crystal, space group, case, expt., theory, work function [eV]
WOI4, I4/m, (120) surface, -, r2SCAN meta-GGA, 5.69
Zr₃GeN₂, "P6₃/mmc, no. 194", (101̄0) facet, -, r2SCAN meta-GGA, 2.96
NaPd₄Sn₄, "I4/m, no. 87", (3 1 0) facet, -, r2SCAN meta-GGA, 4.18
Mo2B, Fddd, (111) surface, -, r2SCAN meta-GGA, 3.98
NaAu₄Ga₂, "P2₁/c, no. 14", (1 0 2̄) facet, -, r2SCAN+rVV10, 3.99
Na₄AgAu, "I422, no. 97", (1 0 0) facet, -, r2SCAN meta-GGA, 2.47
PdPtSe2, P42/m, (001) surface, -, r2SCAN meta-GGA, 5.14
LuMgZn₂, "Fm3̄m, no. 225", (2 1 1) facet, -, r2SCAN meta-GGA, 3.66
InSnS₂, "R3̄m, no. 166", (112̄0) facet, -, r2SCAN+rVV10, 4.49
LiTi₃S₄, "P3̄m1, no. 164", (101̄1) facet, -, r2SCAN meta-GGA, 3.74
NdHf3S6, Cmcm, (010) surface, -, r2SCAN+rVV10, 4.24
C15 CuBe₂, -, (3 1 1) facet, -, r2SCAN meta-GGA, 4.96
ScMnCo₂Si₂, "P2₁/m, no. 11", (2 0 1) facet, -, r2SCAN meta-GGA, 3.83
indium(II) telluride, "P6₃/mmc, no. 194", (112̄4) facet, -, r2SCAN+rVV10, 4.41
hexagonal vanadium disilicide, -, (112̄0) facet, VSi2 (P6222): work function 3.2 eV (298 K), r2SCAN meta-GGA, 4.30
Sc₃H₂S₂, "R3̄m, no. 166", (101̄1) facet, -, r2SCAN meta-GGA, 3.54
Co₈Sn, "I4/mmm, no. 139", (2 1 1) facet, -, r2SCAN meta-GGA, 4.36
CaAlSi, "Pnma, no. 62", (1 1 2) facet, -, r2SCAN meta-GGA, 3.63
Mg₂Ga₄Sn, "I4/mmm, no. 139", (1 0 1) facet, -, r2SCAN meta-GGA, 4.33
ScMo2C2H, Immm, (130) surface, -, GGA-PBEsol, 3.67
TaNi₂B₂, "I4/mmm, no. 139", "(1 1 0) facet, treated as non-magnetic", -, GGA-PBEsol, 4.57
Sr₂PtIn₂As₃, "P6̄m2, no. 187", (0001) facet, -, r2SCAN meta-GGA, 4.52
Mn₂NiBe, "P4/nmm, no. 129", (1 1 1) facet, -, r2SCAN meta-GGA, 4.19
Ti₄GeN₃, "P6₃/mmc, no. 194", (101̄2) facet, -, r2SCAN meta-GGA, 3.31